DFT results

PBE run on RuNbN2 (space group P3m1) finished: density of electronic states g(E) within roughly 0.2 eV on either side of the Fermi level = 0.400 states/eV per atom, average vF = 5.266 10⁵ m/s
PBEsol run on ordered Ge₀.₁₂₅Sn₀.₈₇₅ (space group P-43m), +0.8% uniaxial deformation along [110] finished: density of electronic states g(E) within roughly 0.2 eV on either side of the Fermi level = 0.078 states/eV per atom, E_strained − E_unstrained = 0.306 meV atom⁻¹, σ_uniaxial (tensile > 0) = 0.466 GPa
LDA run on MoVS4 (space group P-6m2) finished: density of electronic states g(E) within roughly 0.2 eV on either side of the Fermi level = 0.448 states/eV per atom, spin polarization P close to the Fermi level = -20.50 %, largest single-site spin moment (m_max) = 0.371 μB
WC run on BiRuLa₂O₆ (space group R3) (remark: doubtful: the cell's symmetry or starting geometry may have kept it from a lower structure) finished: density of electronic states g(E) within roughly 0.2 eV on either side of the Fermi level = 0.499 states/eV per atom